First-principles data

## Fm-3m Al(111) on R-3 MgPSe3(0001)
r2SCAN+rVV10 with HSE06 band edges results
remark: this method failed a lab check: a barrier's change between two metals on one substrate
electron barrier: 1.34 eV
hole barrier: 1.66 eV

## cubic Ba3SnO(100)/cubic TaN(100) interface, coincidence cell 2
r2SCAN+rVV10 results
work of separation: 1.25 J/m²
shortest distance across: 2.07 Å
contact potential: -0.474 eV

## hexagonal SrAg5(0001)/quartz-type AlAsO4(0001) interface
r2SCAN+rVV10 results
shortest distance across: 2.33 Å
interface dipole: -0.626 eV

## Li4Hg3Sb in Im-3m, partner: Mg(0001), face: (1 1 0)
r2SCAN+rVV10 results
work of adhesion to Mg(0001) by r2SCAN+rVV10: 1.19 J/m²

## ζ-Fe2N-type W2C(101)/rhombohedral Pt3Te4(0001) interface
r2SCAN+rVV10 results
work of separation: 2.21 J/m²
shortest distance across: 2.64 Å
contact potential: -0.498 eV

## HfSi2/GaP(001)
r2SCAN meta-GGA results
interface energy: -0.0193 J/m²

## P21/m ZrSe3(001) on Fm-3m MgO(100)
r2SCAN+rVV10 results
work of separation: 0.341 J/m²
shortest distance across: 3.24 Å
interface dipole: 0.00423 eV

## interface of Mg0.0625Cd0.9375Te with InSb, (110) orientation, at the in-plane lattice constant of In0.75Al0.25Sb
HSE06 with spin–orbit coupling results
hole barrier from the first layer into the second: -0.814 eV
theoretical first layer's gap: 1.36 eV

## cubic Ir3Ge7(110)/trigonal SiO2(01-11) contact
r2SCAN+rVV10 with HSE06 band edges results
remark: this method failed a lab check: a barrier's change between two metals on one substrate
electron barrier: 4.23 eV
hole barrier: 3.63 eV

## 1L-PtSSe/1L-MoSeS
r2SCAN+rVV10 with HSE06 band edges results
electron barrier from the lower sheet into the upper: 0.425 eV

## Hf on BAs(110)
r2SCAN meta-GGA results
interface energy: -1.19 J/m²

## monoclinic MoO2(100)/tetragonal CdZnTe2(100) [zincblende (110)] interface
r2SCAN+rVV10 results
remark: this method failed a lab check: work of separation
work of separation: 0.451 J/m²

## 1L-WSeTe/1L-W0.75Mo0.25S2
r2SCAN+rVV10 results
binding energy: 17.9 meV/Å²
spacing: 3.68 Å
interface dipole: -0.0940 eV

## cubic AlSb(100)/stannite-type Cu2CdGeTe4(001) interface
r2SCAN+rVV10 results
work of separation: 1.20 J/m²
shortest distance across: 2.53 Å
interface dipole: 0.834 eV

## trigonal MgAl2C2(0001)/trigonal La2O3(0001) interface
r2SCAN+rVV10 results
work of separation: 1.03 J/m²
shortest distance across: 1.86 Å
interface dipole: 0.822 eV

## face-centered cubic Au(111)/monoclinic BeP2(110) interface
r2SCAN+rVV10 results
remark: this method failed a lab check: work of separation
work of separation: 1.49 J/m²